Relaxed structures from a DFT study of Sn on In's site in InAl3As4 (P-43m)

They can include metastable forms and reference structures, such as a clean host or a free molecule. Learned potentials proposed many of the starting structures, and made any amorphous part.

A periodic cell (Al18As24In5Sn, charge +1), relaxed in r2SCAN:
48
Lattice="-5.7807 -5.7807 5.7807 -5.7807 5.7807 5.7807 -5.7807 0 -11.5614" pbc="T T T"
Al -8.677 0.036 -8.661
As -7.287 1.516 -7.276
Al -8.654 -2.879 -5.81
In -5.784 0.001 -5.766
Al -8.658 2.891 -5.751
As -10.054 -4.277 -4.284
As -7.295 -1.514 -4.273
As -10.052 1.5 -4.278
Al -11.58 -2.88 -2.882
Al -8.668 -0.003 -2.888
Al -2.901 -0.027 -2.902
Al -11.527 2.894 -2.89
Al -5.778 2.883 -2.884
As -7.29 -4.276 -1.521
As -15.831 -1.495 -1.507
As -10.047 -1.519 -1.516
As -4.295 -1.499 -1.508
As -13.053 1.518 -1.522
As -7.288 1.504 -1.504
As -10.057 4.285 -1.497
Al -8.671 -2.905 -0.003
In -11.547 0.002 -0.016
In -5.795 0 0.009
Al -8.671 2.887 -0.002
As -10.05 -4.276 1.516
As -13.045 -1.5 1.502
As -7.293 -1.522 1.511
As -1.504 -1.494 1.499
As -10.051 1.502 1.5
As -4.288 1.516 1.515
As -7.282 4.284 1.489
Al -5.757 -2.881 2.875
Al -14.438 -0.027 2.895
Al -8.674 -0.005 2.883
Al -11.561 2.882 2.879
Al -5.811 2.895 2.884
As -7.286 -4.275 4.276
As -10.044 -1.517 4.27
As -4.269 -1.498 4.266
As -7.288 1.5 4.27
Al -8.679 2.895 5.743
Sn -5.781 -5.776 5.779
Al -8.684 -2.88 5.806
In -11.556 0.001 5.758
In -5.78 0.006 5.777
As -7.289 -1.498 7.29
As -10.05 1.517 7.266
Al -8.659 0.037 8.653

A periodic cell (Al18As24In5Sn, charge -1), relaxed in r2SCAN with forces of up to 0.12 eV/Å left:
48
Lattice="-5.7807 -5.7807 5.7807 -5.7807 5.7807 5.7807 -5.7807 0 -11.5614" pbc="T T T"
As -7.301 -1.534 -9.905
Al -8.658 0.051 -8.624
As -10.021 -1.489 -7.276
As -7.253 1.534 -7.258
In -5.791 -0.028 -5.779
Al -8.742 -2.955 -5.715
Al -8.615 2.891 -5.722
As -10.237 -4.435 -4.448
As -7.309 -1.521 -4.271
As -10.053 1.5 -4.271
As -13.054 -1.483 -4.236
Al -11.497 -2.951 -2.953
Al -5.791 -2.888 -2.891
Al -8.659 0.006 -2.883
Al -2.86 0.029 -2.857
Al -14.419 0.051 -2.881
Al -11.51 2.886 -2.831
As -7.319 -4.261 -1.523
As -15.695 -1.529 -1.51
As -10.047 -1.515 -1.526
As -4.277 -1.505 -1.509
As -13.051 1.529 -1.471
As -7.274 1.518 -1.503
As -10.013 4.295 -1.492
Al -8.683 -2.885 0.001
In -11.56 -0.027 -0.014
In -5.776 -0.004 -0.018
Al -8.656 2.898 0.011
As -10.067 -4.284 1.502
As -13.052 -1.476 1.548
As -7.284 -1.49 1.493
As -10.058 1.5 1.499
As -4.274 1.497 1.499
As -7.274 4.287 1.505
Al -14.53 0.08 2.82
Al -11.544 -2.879 2.896
Al -5.739 -2.833 2.877
Al -8.661 0.005 2.897
Al -5.75 2.91 2.91
As -7.299 -4.117 4.264
As -10.057 -1.484 4.29
As -7.27 1.497 4.286
Sn -6.499 5.066 5.073
Al -8.679 -2.829 5.83
In -11.598 0.012 5.757
In -5.784 -0.026 5.776
Al -8.649 2.912 5.803
As -10.072 1.5 7.274

A periodic cell (Al18As24In5Sn, atomic moments summing to 0.5 μB), relaxed in r2SCAN:
48
Lattice="-5.7807 -5.7807 5.7807 -5.7807 5.7807 5.7807 -5.7807 0 -11.5614" pbc="T T T"
As -7.288 1.49 -7.287
Al -8.672 -2.885 -5.802
In -5.785 -0.022 -5.79
Al -8.66 2.87 -5.772
As -7.297 -1.51 -4.284
As -10.062 1.496 -4.283
As -10.041 -4.247 -4.249
Al -11.585 -2.887 -2.884
Al -8.678 -0.011 -2.897
Al -2.917 -0.016 -2.909
Al -11.555 2.875 -2.888
Al -5.787 2.876 -2.894
As -7.294 -4.282 -1.506
As -10.062 -1.512 -1.515
As -4.293 -1.518 -1.524
As -13.073 1.501 -1.512
As -7.294 1.489 -1.512
As -10.055 4.264 -1.51
Al -8.684 -2.898 -0.008
In -11.569 -0.016 -0.011
In -5.792 -0.02 -0.01
Al -8.679 2.873 -0.006
As -10.071 -4.285 1.489
As -13.069 -1.512 1.507
As -7.304 -1.51 1.497
As -10.07 1.492 1.497
As -4.293 1.498 1.495
As -7.302 4.272 1.494
Al -5.785 -2.888 2.868
Al -14.449 -0.016 2.894
Al -8.687 -0.009 2.88
Al -2.908 0.014 2.89
Al -11.579 2.877 2.877
Al -5.806 2.873 2.869
As -7.336 -4.242 4.24
As -4.24 4.219 4.228
As -10.067 -1.511 4.264
As -4.287 -1.509 4.263
As -7.301 1.496 4.267
Al -8.699 -2.881 5.789
In -11.575 -0.016 5.766
In -5.787 0.002 5.767
Al -8.698 2.872 5.758
Sn -5.787 5.77 5.762
As -7.29 -1.505 7.275
As -10.074 1.492 7.272
As -7.327 4.233 7.309
Al -8.67 0.012 8.652

A periodic cell (Al36As48In11Sn, charge +1), relaxed in r2SCAN:
96
Lattice="5.7807 11.5614 5.7807 5.7807 5.7807 -11.5614 -5.7807 11.5614 -5.7807" pbc="T T T"
Al 0.034 14.439 -14.438
As 1.505 15.838 -13.051
In 0.001 11.576 -11.558
Al 2.896 14.449 -11.552
Al -2.88 14.461 -11.565
In 0 17.353 -11.551
Al 2.888 20.228 -11.557
Al 2.875 8.687 -11.53
As 4.281 10.068 -10.06
As -1.501 15.837 -10.057
As 4.278 15.841 -10.058
As 4.281 21.613 -10.062
As 1.511 13.07 -10.049
As 1.511 18.849 -10.048
Al 2.878 5.805 -8.657
Al -0.003 8.68 -8.662
Al 5.756 8.685 -8.657
Al -2.875 11.585 -8.685
Al 2.889 11.559 -8.666
Al 5.776 14.449 -8.675
Al 0.009 14.459 -8.671
Al 2.89 17.335 -8.668
Al 0.004 20.234 -8.671
Al 5.78 20.229 -8.667
Al 2.896 23.113 -8.677
As 4.269 7.293 -7.283
As 7.283 10.05 -7.286
As 1.507 10.056 -7.283
As -1.501 13.073 -7.293
As 4.267 13.075 -7.294
As 1.504 15.841 -7.277
As 7.273 15.839 -7.284
As 4.263 18.858 -7.291
As 1.505 21.623 -7.287
As 7.284 21.615 -7.28
As 4.271 24.638 -7.303
In 0.004 5.795 -5.781
Al 2.891 8.679 -5.772
In 0.013 11.572 -5.782
In 5.779 11.574 -5.788
Al 8.659 14.439 -5.809
Al -2.875 14.466 -5.806
Al 2.891 14.453 -5.778
In -0.005 17.354 -5.784
In 5.767 17.354 -5.783
Al 2.884 20.236 -5.779
Al -2.875 8.657 -5.746
As 1.514 7.289 -4.27
As -1.488 10.058 -4.279
As 4.286 10.061 -4.279
As -4.268 13.066 -4.27
As 1.515 13.069 -4.27
As 7.3 13.074 -4.274
As -1.503 15.832 -4.28
As 4.276 15.842 -4.277
As 10.063 15.84 -4.28
As 1.508 18.855 -4.262
As 7.278 18.853 -4.269
As 4.272 21.622 -4.276
Al 0.031 2.906 -2.906
Al -2.88 5.767 -2.881
Al 2.897 5.778 -2.893
Al 0.01 8.668 -2.886
Al -2.872 11.524 -2.873
Al 2.895 11.555 -2.892
Al 0.005 14.447 -2.893
Al 5.782 14.456 -2.898
Al 2.885 17.332 -2.886
Al -0.027 20.221 -2.903
As 1.503 4.287 -1.501
As -1.513 7.297 -1.514
As 4.269 7.294 -1.515
As 1.506 10.06 -1.505
As -1.514 13.074 -1.516
As 4.272 13.076 -1.519
As 1.502 15.832 -1.501
As 7.287 15.841 -1.51
As -1.515 18.84 -1.517
As 4.26 18.858 -1.511
As 1.504 21.62 -1.499
Sn -0.001 0.01 -0.003
In 0 5.803 -0.002
Al 2.887 8.668 -0.005
In 0 11.564 -0.002
In 5.781 11.574 -0.014
Al 2.895 14.448 -0.002
In -0.001 17.341 -0.002
As 1.512 7.292 1.511
As 4.28 10.058 1.49
As 1.514 13.071 1.513
As 7.294 13.073 1.496
As 4.283 15.834 1.501
As 1.514 18.835 1.514
Al 2.883 5.766 2.882
Al 2.876 11.526 2.874
As 4.266 13.075 4.266

A periodic cell (Al36As48In11Sn, charge -1), relaxed in r2SCAN:
96
Lattice="5.7807 11.5614 5.7807 5.7807 5.7807 -11.5614 -5.7807 11.5614 -5.7807" pbc="T T T"
As 1.299 18.652 -16.038
Al 2.795 17.414 -14.541
Al 2.898 11.558 -14.44
Al 0.037 14.446 -14.398
Al 2.901 23.096 -14.437
As 4.275 13.077 -13.062
As 1.535 15.857 -13.057
As 4.235 18.851 -13.104
As 4.272 24.627 -13.068
In -0.001 11.565 -11.562
In 5.785 11.568 -11.553
Al -2.882 14.458 -11.554
Al 2.897 14.462 -11.55
In -0.002 17.351 -11.574
In 5.755 17.369 -11.584
Al 2.892 20.235 -11.568
In 5.778 23.127 -11.563
Al 2.892 8.717 -11.517
As -1.492 15.845 -10.053
As 4.288 15.844 -10.054
As 1.512 18.849 -10.051
As 7.279 18.839 -10.061
As 4.281 21.616 -10.055
As 4.3 10.066 -10.024
As 1.511 13.068 -10.047
As 7.302 13.071 -10.037
As 7.292 24.628 -10.046
Al 5.853 8.583 -8.753
Al 0.003 8.677 -8.658
Al -2.836 11.593 -8.673
Al 2.9 11.559 -8.658
Al 0.01 14.459 -8.659
Al 5.785 14.458 -8.657
Al 2.9 17.343 -8.667
Al 0.011 20.236 -8.665
Al 5.791 20.231 -8.672
Al 2.892 23.116 -8.671
Al 2.883 5.812 -8.611
Al 8.694 17.354 -8.645
As 4.283 7.326 -7.281
As 7.275 10.028 -7.305
As 1.506 10.064 -7.27
As -1.505 13.106 -7.273
As 4.27 13.076 -7.278
As 1.516 15.843 -7.28
As 7.28 15.844 -7.269
As 4.275 18.862 -7.285
As 10.033 18.993 -7.306
As 1.514 21.62 -7.275
As 7.287 21.622 -7.278
As 4.269 24.626 -7.282
Sn 10.844 16.618 -6.492
In -0.004 5.786 -5.777
Al 2.898 8.678 -5.764
In 5.784 11.545 -5.793
In -0.016 11.569 -5.779
Al 2.893 14.455 -5.766
Al 8.694 14.47 -5.754
In -0.016 17.324 -5.775
In 5.778 17.35 -5.777
Al 2.888 20.225 -5.767
Al -2.842 8.666 -5.74
Al -2.978 14.364 -5.704
As 1.51 7.289 -4.264
As 4.279 10.064 -4.262
As 7.282 13.049 -4.279
As 1.507 13.067 -4.265
As -1.527 15.809 -4.284
As 4.284 15.84 -4.265
As 1.5 18.828 -4.278
As 7.289 18.854 -4.261
As 4.286 21.621 -4.277
As -1.501 10.078 -4.243
As 10.03 15.816 -4.122
Al 0.042 2.937 -2.885
Al 2.9 5.779 -2.877
Al 0.005 8.683 -2.879
Al 2.892 11.562 -2.877
Al 5.792 14.444 -2.89
Al -0.01 14.454 -2.886
Al 2.888 17.335 -2.886
Al 0.026 20.248 -2.866
As 1.535 4.286 -1.477
As 4.28 7.296 -1.506
As 1.505 10.062 -1.489
As 4.274 13.081 -1.503
As 1.505 15.835 -1.498
As 7.28 15.84 -1.49
As 4.276 18.845 -1.507
As 1.653 21.596 -1.529
Al 2.902 8.678 0.01
In 5.782 11.568 -0.001
Al 2.887 14.451 0.013
As 4.291 10.064 1.503
As 7.296 13.073 1.513
As 4.281 15.842 1.511

A periodic cell (Al36As48In11Sn, atomic moments summing to 0.5 μB), relaxed in r2SCAN with forces of up to 0.11 eV/Å left:
96
Lattice="5.7807 11.5614 5.7807 5.7807 5.7807 -11.5614 -5.7807 11.5614 -5.7807" pbc="T T T"
As 1.532 18.899 -15.807
Al 0.002 14.442 -14.434
Al 2.891 17.333 -14.447
Al 2.888 23.113 -14.45
As 4.264 13.075 -13.074
As 1.502 15.839 -13.059
As 4.266 18.854 -13.072
As 4.266 24.636 -13.074
In 5.776 11.574 -11.561
Al 2.887 14.449 -11.556
In -0.005 17.349 -11.558
In 5.778 17.345 -11.562
Al 2.887 20.234 -11.555
Sn 5.783 28.865 -11.556
Al 2.883 8.682 -11.546
As 4.275 10.068 -10.056
As 1.505 13.065 -10.055
As -1.506 15.837 -10.056
As 4.277 15.837 -10.059
As 7.287 18.848 -10.052
As 4.28 21.618 -10.057
As 7.29 13.068 -10.048
As 1.509 18.848 -10.048
As 7.293 24.633 -10.047
Al -0.006 8.672 -8.664
Al 5.768 8.687 -8.66
Al -2.863 11.567 -8.697
Al 2.886 11.562 -8.667
Al 0.002 14.449 -8.675
Al 5.778 14.45 -8.67
Al 2.89 17.334 -8.669
Al 8.665 17.331 -8.674
Al 5.783 20.234 -8.666
Al 2.892 23.116 -8.668
Al 8.672 23.114 -8.667
Al 2.863 5.789 -8.642
As 4.266 7.297 -7.286
As 1.503 10.056 -7.283
As 7.279 10.058 -7.278
As -1.511 13.076 -7.291
As 4.267 13.073 -7.288
As 1.503 15.83 -7.288
As 7.279 15.838 -7.281
As 4.265 18.854 -7.293
As 1.504 21.617 -7.281
As 7.29 21.616 -7.281
As 4.267 24.631 -7.288
Al 2.892 2.892 -5.781
Al -2.876 8.661 -5.776
Al 2.881 8.669 -5.773
In 0.001 11.568 -5.781
In 5.774 11.566 -5.771
Al 8.653 14.44 -5.777
Al -2.881 14.47 -5.788
Al 2.89 14.453 -5.776
In 0.006 17.345 -5.787
In 5.776 17.352 -5.778
Al 2.891 20.234 -5.776
In 5.778 23.124 -5.785
As 1.502 7.285 -4.269
As -1.502 10.059 -4.277
As 4.272 10.051 -4.276
As 1.51 13.068 -4.268
As 7.286 13.064 -4.264
As -1.5 15.841 -4.278
As 4.278 15.838 -4.275
As 1.514 18.842 -4.276
As 7.283 18.855 -4.266
As 4.285 21.617 -4.282
As 9.987 15.8 -4.206
Al 0.012 2.904 -2.897
Al 2.89 5.78 -2.89
Al 0.001 8.67 -2.888
Al 5.781 8.672 -2.888
Al 2.89 11.553 -2.888
Al 0.002 14.453 -2.889
Al 5.783 14.454 -2.887
Al 2.892 17.335 -2.886
Al 0.002 20.218 -2.907
As 1.573 21.578 -1.576
As 1.502 4.286 -1.501
As 4.269 7.292 -1.509
As 1.501 10.056 -1.5
As 4.267 13.074 -1.512
As 1.503 15.837 -1.499
As 7.28 15.835 -1.496
As 4.273 18.847 -1.506
Al 2.889 8.67 0.003
In 5.781 11.57 -0.002
Al 2.892 14.452 0.005
In 5.778 17.339 0.001
In 0 17.351 0.002
As 4.28 10.058 1.503
As 7.291 13.071 1.507
As 4.275 15.837 1.51
As 4.246 13.113 4.245

A periodic cell (Al18As24In5Sn, charge -1), relaxed in r2SCAN:
48
Lattice="-5.7807 -5.7807 5.7807 -5.7807 5.7807 5.7807 -5.7807 0 -11.5614" pbc="T T T"
As -7.245 1.486 -7.315
Al -8.661 -2.872 -5.797
In -5.748 -0.016 -5.831
Al -8.621 2.871 -5.818
As -7.266 -1.485 -4.311
As -10.031 1.518 -4.307
As -9.988 -4.188 -4.204
Al -11.552 -2.866 -2.907
Al -5.775 -2.875 -2.917
Al -8.652 0.01 -2.918
Al -2.892 0.031 -2.929
Al -11.548 2.896 -2.914
As -4.246 -1.511 -1.552
As -7.268 -4.248 -1.508
As -10.051 -1.471 -1.531
As -13.054 1.521 -1.521
As -7.259 1.512 -1.542
As -10.015 4.266 -1.536
In -5.751 -0.01 -0.055
Al -8.664 -2.854 -0.028
In -11.551 0.016 -0.018
Al -8.642 2.89 -0.021
As -10.052 -4.263 1.448
As -13.057 -1.491 1.485
As -7.268 -1.477 1.473
As -10.046 1.52 1.487
As -4.268 1.505 1.451
As -7.273 4.293 1.486
Al -2.87 0.019 2.848
Al -5.759 2.874 2.836
Al -11.538 -2.873 2.854
Al -5.78 -2.869 2.857
Al -14.426 0.025 2.879
Al -8.661 0.012 2.862
As -7.378 -4.163 4.178
As -4.256 -1.487 4.24
As -7.275 1.518 4.247
As -10.058 -1.469 4.251
In -5.752 0.022 5.737
Al -8.676 -2.853 5.753
In -11.556 0.018 5.765
Al -8.659 2.892 5.765
As -7.251 -1.476 7.236
As -10.05 1.503 7.269
As -7.304 4.24 7.301
Al -8.633 0.005 8.635
As -9.917 -1.646 9.908
Sn -11.497 0.015 11.465

A periodic cell (Al18As24In5Sn, charge +1), relaxed in HSE06:
48
Lattice="-5.7807 -5.7807 5.7807 -5.7807 5.7807 5.7807 -5.7807 0 -11.5614" pbc="T T T"
Al -8.678 0.038 -8.661
As -7.283 1.512 -7.269
Al -8.654 -2.878 -5.809
In -5.782 -0.002 -5.769
Al -8.658 2.892 -5.75
As -10.059 -4.281 -4.289
As -7.291 -1.508 -4.277
As -10.057 1.495 -4.283
Al -11.581 -2.881 -2.882
Al -8.668 0 -2.887
Al -2.902 -0.024 -2.901
Al -11.528 2.894 -2.89
Al -5.779 2.882 -2.884
As -7.286 -4.279 -1.515
As -15.833 -1.493 -1.505
As -10.049 -1.517 -1.514
As -4.296 -1.497 -1.506
As -13.049 1.514 -1.515
As -7.285 1.5 -1.498
As -10.058 4.287 -1.495
Al -8.671 -2.904 -0.002
In -11.546 -0.001 -0.018
In -5.794 -0.003 0.007
Al -8.671 2.888 -0.001
As -10.056 -4.281 1.511
As -13.042 -1.494 1.498
As -7.29 -1.516 1.508
As -1.5 -1.488 1.496
As -10.056 1.498 1.495
As -4.293 1.512 1.51
As -7.279 4.29 1.486
Al -5.758 -2.881 2.875
Al -14.439 -0.024 2.895
Al -8.674 -0.002 2.884
Al -11.562 2.882 2.879
Al -5.812 2.894 2.884
As -7.282 -4.279 4.282
As -10.046 -1.515 4.272
As -4.27 -1.496 4.268
As -7.284 1.496 4.276
Al -8.679 2.895 5.745
Sn -5.78 -5.779 5.776
Al -8.684 -2.879 5.807
In -11.555 -0.002 5.755
In -5.779 0.003 5.775
As -7.285 -1.492 7.287
As -10.056 1.513 7.261
Al -8.66 0.04 8.653

A periodic cell (Al18As24In5Sn, net moment 1 μB), relaxed in HSE06:
48
Lattice="-5.7807 -5.7807 5.7807 -5.7807 5.7807 5.7807 -5.7807 0 -11.5614" pbc="T T T"
As -7.289 1.487 -7.286
Al -8.679 -2.892 -5.802
In -5.784 -0.021 -5.787
Al -8.666 2.87 -5.776
As -7.303 -1.515 -4.287
As -10.062 1.493 -4.284
As -10.044 -4.255 -4.25
Al -11.589 -2.893 -2.891
Al -5.798 -2.898 -2.902
Al -8.678 -0.01 -2.896
Al -2.913 -0.015 -2.908
Al -11.558 2.875 -2.892
Al -5.786 2.882 -2.897
As -7.301 -4.276 -1.511
As -10.068 -1.516 -1.522
As -4.289 -1.518 -1.519
As -13.068 1.5 -1.509
As -7.292 1.495 -1.516
As -10.06 4.263 -1.51
Al -8.684 -2.89 -0.007
In -11.565 -0.016 -0.007
In -5.795 -0.02 -0.014
Al -8.679 2.875 -0.006
As -10.066 -4.281 1.492
As -13.073 -1.513 1.501
As -7.297 -1.515 1.506
As -10.071 1.497 1.499
As -4.298 1.496 1.491
As -7.298 4.27 1.494
Al -5.782 -2.895 2.877
Al -14.453 -0.017 2.892
Al -8.687 -0.009 2.879
Al -2.903 0.014 2.881
Al -5.805 2.872 2.872
As -7.333 -4.251 4.243
As -4.248 4.223 4.232
As -10.062 -1.513 4.27
As -4.283 -1.503 4.26
As -7.302 1.494 4.267
Al -8.691 -2.887 5.79
In -11.578 -0.013 5.763
In -5.788 0.002 5.768
Al -8.693 2.872 5.763
Sn -5.783 5.777 5.762
As -7.295 -1.499 7.278
As -10.074 1.489 7.272
As -7.318 4.239 7.301
Al -8.674 0.013 8.66

A periodic cell (Al18As24In5Sn, charge -1), relaxed in HSE06:
48
Lattice="-5.7807 -5.7807 5.7807 -5.7807 5.7807 5.7807 -5.7807 0 -11.5614" pbc="T T T"
As -7.293 -1.525 -9.911
Al -8.66 0.053 -8.623
As -10.012 -1.496 -7.267
As -7.247 1.543 -7.269
In -5.788 -0.019 -5.784
Al -8.756 -2.966 -5.69
Al -8.614 2.889 -5.722
As -10.267 -4.466 -4.478
As -7.304 -1.518 -4.278
As -10.058 1.497 -4.275
As -13.045 -1.491 -4.229
Al -11.474 -2.963 -2.966
Al -5.791 -2.883 -2.886
Al -8.662 0.002 -2.886
Al -2.859 0.035 -2.861
Al -14.413 0.051 -2.878
Al -11.512 2.885 -2.831
As -7.316 -4.267 -1.525
As -15.7 -1.521 -1.5
As -10.055 -1.512 -1.522
As -4.265 -1.502 -1.509
As -13.059 1.539 -1.462
As -7.278 1.517 -1.504
As -10.011 4.304 -1.5
Al -8.68 -2.885 -0.003
In -11.562 -0.017 -0.008
In -5.776 -0.005 -0.02
Al -8.66 2.902 0.009
As -10.068 -4.28 1.497
As -7.283 -1.492 1.495
As -10.058 1.503 1.504
As -4.276 1.493 1.495
As -7.275 4.283 1.514
As -13.061 -1.466 1.551
Al -14.543 0.1 2.806
Al -11.55 -2.878 2.892
Al -5.735 -2.833 2.881
Al -8.658 0.006 2.902
Al -5.745 2.911 2.912
As -7.286 -4.127 4.272
As -10.058 -1.487 4.291
As -7.269 1.506 4.29
Sn -6.51 5.05 5.061
Al -8.674 -2.833 5.832
In -11.595 0.009 5.764
In -5.783 -0.03 5.776
Al -8.651 2.912 5.811
As -10.073 1.493 7.279

A periodic cell (Al18As24In5Sn, charge +1), relaxed in DD-RSH-CAM:
48
Lattice="-5.7807 -5.7807 5.7807 -5.7807 5.7807 5.7807 -5.7807 0 -11.5614" pbc="T T T"
Al -8.677 0.036 -8.661
As -7.287 1.516 -7.276
Al -8.654 -2.879 -5.81
In -5.784 0.001 -5.766
Al -8.658 2.891 -5.751
As -10.054 -4.277 -4.284
As -7.295 -1.514 -4.273
As -10.052 1.5 -4.278
Al -11.58 -2.88 -2.882
Al -8.668 -0.003 -2.888
Al -2.901 -0.027 -2.902
Al -11.527 2.894 -2.89
Al -5.778 2.883 -2.884
As -7.29 -4.276 -1.521
As -15.831 -1.495 -1.507
As -10.047 -1.519 -1.516
As -4.295 -1.499 -1.508
As -13.053 1.518 -1.522
As -7.288 1.504 -1.504
As -10.057 4.285 -1.497
Al -8.671 -2.905 -0.003
In -11.547 0.002 -0.016
In -5.795 0 0.009
Al -8.671 2.887 -0.002
As -10.05 -4.276 1.516
As -13.045 -1.5 1.502
As -7.293 -1.522 1.511
As -1.504 -1.494 1.499
As -10.051 1.502 1.5
As -4.288 1.516 1.515
As -7.282 4.284 1.489
Al -5.757 -2.881 2.875
Al -14.438 -0.027 2.895
Al -8.674 -0.005 2.883
Al -11.561 2.882 2.879
Al -5.811 2.895 2.884
As -7.286 -4.275 4.276
As -10.044 -1.517 4.27
As -4.269 -1.498 4.266
As -7.288 1.5 4.27
Al -8.679 2.895 5.743
Sn -5.781 -5.776 5.779
Al -8.684 -2.88 5.806
In -11.556 0.001 5.758
In -5.78 0.006 5.777
As -7.289 -1.498 7.29
As -10.05 1.517 7.266
Al -8.659 0.037 8.653

A periodic cell (Al18As24In5Sn, net moment 1 μB), relaxed in DD-RSH-CAM:
48
Lattice="-5.7807 -5.7807 5.7807 -5.7807 5.7807 5.7807 -5.7807 0 -11.5614" pbc="T T T"
As -7.291 1.49 -7.283
Al -8.681 -2.895 -5.805
In -5.785 -0.021 -5.783
Al -8.669 2.872 -5.774
As -10.052 -4.265 -4.26
As -7.308 -1.518 -4.287
As -10.062 1.492 -4.283
Al -11.592 -2.898 -2.895
Al -5.798 -2.897 -2.902
Al -8.677 -0.01 -2.894
Al -2.911 -0.019 -2.906
Al -11.556 2.876 -2.896
Al -5.786 2.884 -2.896
As -7.305 -4.276 -1.514
As -10.067 -1.52 -1.528
As -4.29 -1.518 -1.517
As -13.067 1.503 -1.511
As -7.291 1.495 -1.515
As -10.062 4.263 -1.509
Al -8.683 -2.889 -0.008
In -11.563 -0.017 -0.011
In -5.797 -0.021 -0.01
Al -8.678 2.876 -0.006
As -10.062 -4.28 1.496
As -13.072 -1.512 1.5
As -7.298 -1.519 1.511
As -10.071 1.498 1.498
As -4.299 1.499 1.494
As -7.296 4.271 1.494
Al -5.779 -2.899 2.88
Al -14.455 -0.021 2.89
Al -8.688 -0.009 2.878
Al -2.9 0.019 2.878
Al -5.807 2.874 2.876
As -4.258 4.235 4.242
As -7.324 -4.262 4.253
As -10.056 -1.517 4.269
As -4.278 -1.502 4.256
As -7.303 1.493 4.267
Al -8.688 -2.891 5.794
In -11.577 -0.015 5.759
In -5.787 0.003 5.767
Al -8.69 2.873 5.76
As -7.298 -1.498 7.281
As -10.073 1.492 7.269
As -7.309 4.249 7.291
Al -8.677 0.018 8.662
Sn -11.564 0 11.543

A periodic cell (Al18As24In5Sn, charge -1), relaxed in DD-RSH-CAM:
48
Lattice="-5.7807 -5.7807 5.7807 -5.7807 5.7807 5.7807 -5.7807 0 -11.5614" pbc="T T T"
As -7.292 -1.524 -9.908
Al -8.659 0.055 -8.622
As -10.008 -1.498 -7.27
As -7.248 1.547 -7.27
In -5.789 -0.02 -5.784
Al -8.759 -2.969 -5.691
Al -8.614 2.89 -5.719
As -10.276 -4.474 -4.487
As -7.308 -1.523 -4.276
As -10.058 1.497 -4.275
As -13.047 -1.492 -4.225
Al -11.474 -2.966 -2.969
Al -5.79 -2.883 -2.886
Al -8.662 0.002 -2.886
Al -2.856 0.036 -2.858
Al -14.414 0.053 -2.879
Al -11.509 2.886 -2.831
As -7.32 -4.266 -1.529
As -15.698 -1.519 -1.499
As -10.053 -1.516 -1.527
As -4.261 -1.504 -1.511
As -13.061 1.543 -1.464
As -7.28 1.518 -1.505
As -10.007 4.303 -1.501
Al -8.681 -2.887 -0.003
In -11.562 -0.018 -0.011
In -5.776 -0.007 -0.02
Al -8.659 2.902 0.011
As -10.067 -4.28 1.5
As -7.286 -1.495 1.497
As -10.057 1.503 1.505
As -4.275 1.494 1.497
As -7.276 4.282 1.519
As -13.062 -1.466 1.553
Al -14.547 0.101 2.803
Al -11.55 -2.878 2.892
Al -5.733 -2.832 2.88
Al -8.657 0.007 2.903
Al -5.744 2.913 2.914
As -7.285 -4.124 4.274
As -10.055 -1.489 4.289
As -7.27 1.51 4.289
Sn -6.503 5.059 5.069
Al -8.675 -2.832 5.834
In -11.597 0.008 5.763
In -5.784 -0.031 5.774
Al -8.649 2.915 5.811
As -10.072 1.495 7.278
